DFT-LDA predicts that ordered RuAl₀.₂₅Ga₀.₇₅ [Im3̄m] has an atomic volume of 13.0 A^3/atom.
MACE-MPA-0 (machine-learned potential) predicts that IrGaS [Pmn2₁] has an atomic volume of 16.9 A^3/atom.